Computed values

DFT (r2SCAN) run on CaBeSbH (space group P3m1) (remark: without LO-TO splitting) finished: ω_max(Γ) = 1543 cm⁻¹
r²SCAN+D4 run on CdInGaSe2Te2 (space group C2) (remark: without LO-TO splitting) finished: ω_max(Γ) = 239 cm⁻¹
MACE-MPA-0 (machine-learned potential) run on Rb2CaThO4 (space group P2/m) (remark: without LO-TO splitting) finished: ω_max(Γ) = 495 cm⁻¹
hybrid DFT (HSE06) run on Rb3AuC4N4 (space group R3c) (remark: doubtful: the cell isn't fully relaxed; without LO-TO splitting) finished: ω_max(Γ) = 2193 cm⁻¹
DFT-PBEsol run on CuAl2AsS2 (space group I-4m2) (remark: without LO-TO splitting) finished: ω_max(Γ) = 447 cm⁻¹
DFT-PBEsol run on MgCd2S3 (space group P-3m1), +4.5% biaxial strain parallel to (0001), zero out-of-plane strain (remark: without LO-TO splitting) finished: ω_max(Γ) = 277 cm⁻¹
DFT-PBEsol run on ordered LiNaSe0.5Te0.5 (space group P4mm) (remark: without LO-TO splitting) finished: ω_max(Γ) = 368 cm⁻¹
DFT (r2SCAN) run on PbTe2 (space group Pa-3) (remark: without LO-TO splitting) finished: ω_max(Γ) = 182 cm⁻¹
DFT-PBEsol run on sodium metaborate (NaBO2) (space group Cmc2_1) (remark: without LO-TO splitting) finished: ω_max(Γ) = 1441 cm⁻¹
hybrid DFT (HSE06) run on WAlO4 (space group Cmmm), +3.6% biaxial strain in the (010) plane (remark: without LO-TO splitting) finished: ω_max(Γ) = 836 cm⁻¹
r²SCAN+D3(BJ) run on sudovikovite (platinum(IV) selenide), +1.5% strain along the [11-20] axis, no transverse cell relaxation (remark: without LO-TO splitting) finished: ω_max(Γ) = 227 cm⁻¹
DFT-PBEsol run on Sc2YN3 (space group Immm) (remark: without LO-TO splitting) finished: ω_max(Γ) = 547 cm⁻¹
DFT-PBEsol run on Sc2Ru2Al (space group Immm), biaxial ε_∥ = +1.6%, (001) plane (remark: without LO-TO splitting) finished: ω_max(Γ) = 350 cm⁻¹
rVV10 run on MoNb2S6 (space group R-3) (remark: without LO-TO splitting) finished: ω_max(Γ) = 385 cm⁻¹
DFT (r2SCAN) run on ordered In0.25Ga0.25Al0.5Sb0.5As0.5 (space group Cm), uniaxially strained by +1.2% along [010] (remark: without LO-TO splitting) finished: ω_max(Γ) = 336 cm⁻¹
rVV10 run on ordered VS0.5Te1.5 (space group P-3m1) (remark: without LO-TO splitting) finished: ω_max(Γ) = 320 cm⁻¹